DFT results

compound  symmetry  system  functional  remark  result
BiSbSeTe2  Cm  -1.6% uniaxial deformation along [100]  r2SCAN+D3(BJ)  -  distance from Se to its farthest first-shell neighbor 3.265 angstrom; mean ε_trans 0.329 %
TaSnSe4  P2/m  +1.5% uniaxial deformation along [001]  PBE+D3(BJ)  -  distance from Se to its farthest first-shell neighbor 2.822 angstrom; mean ε_trans -0.475 %
W2Se3Te  Imm2  -  PBE+D3(BJ)  -  distance from Se to its farthest first-shell neighbor 2.549 angstrom
SnGeSSe  Pm  under biaxial strain of +1% in the (001) plane  rev-vdW-DF2  -  distance from Se to its farthest first-shell neighbor 2.821 angstrom; out-of-plane strain ε⊥ for the (001) orientation -0.581 %
Cd5HgSe6  Cm  +1.2% uniaxial strain along [100]  DFT-PBEsol  -  distance from Se to its farthest first-shell neighbor 2.665 angstrom; mean ε_trans -0.439 %
Pb2SnSSe2  Immm  +0.75% uniaxial deformation along [100]  DFT-PBEsol  -  distance from Se to its farthest first-shell neighbor 3.068 angstrom; mean ε_trans -0.240 %
Ge2SSe  Pmn21  +2.4% biaxial strain in the (010) plane  rev-vdW-DF2  -  distance from Se to its farthest first-shell neighbor 2.604 angstrom; out-of-plane strain ε⊥ for the (010) orientation -1.138 %
Sn8S3Se3Te2  Pm  -1.5% uniaxial deformation along [100]  rev-vdW-DF2  -  distance from Se to its farthest first-shell neighbor 2.841 angstrom; mean ε_trans 0.437 %
RbAuSe  Cmcm  under biaxial strain of +0.8% in the (100) plane  DFT-PBEsol  -  distance from Se to its farthest first-shell neighbor 2.424 angstrom; out-of-plane strain ε⊥ for the (100) orientation -0.064 %
BaZrPb2Se7  Imma  -  DFT-PBEsol  -  distance from Se to its farthest first-shell neighbor 3.170 angstrom
copper diselenite  C2/c  under biaxial strain of -1.5% in the (010) plane  r2SCAN+D3(BJ)  not the ground state  distance from Se to its farthest first-shell neighbor 1.833 angstrom; out-of-plane strain ε⊥ for the (010) orientation 1.276 %
ordered HgS0.5Se0.5  Cm  under biaxial strain of +2.4% in the (001) plane  DFT-PBEsol  -  distance from Se to its farthest first-shell neighbor 2.681 angstrom; out-of-plane strain ε⊥ for the (001) orientation -3.125 %
W2S3Se  Cm  -1.5% uniaxial strain along [010]  PBE+D3(BJ)  -  distance from Se to its farthest first-shell neighbor 2.542 angstrom; mean ε_trans 0.304 %
NbW2MoSe8  Pmm2  -  PBE+D3(BJ)  -  distance from Se to its farthest first-shell neighbor 2.584 angstrom
Mo4S3Se4Te  Cm  -0.8% uniaxial deformation along [010]  r2SCAN+D3(BJ)  -  distance from Se to its farthest first-shell neighbor 2.534 angstrom; mean ε_trans 0.155 %
Se  C2/m  at 3 GPa  DFT (r2SCAN)  -  distance from Se to its farthest first-shell neighbor 3.053 angstrom; relative change in volume ΔV/V0 -4.802 %